DFT results

Calculations on the (100) surface of CSi3 in Fmm2 (t_film = 10.2 Å) with PBE yield an electron affinity of 4.42 eV.

Calculations on Co3AlFe2 in P-3m1 with MS2 yield an average DOS within approximately ±0.4 eV of the Fermi level of 0.266 states/eV per atom, a spin polarization near the Fermi level of 33.14 % and a largest on-site spin moment of 2.862 μB.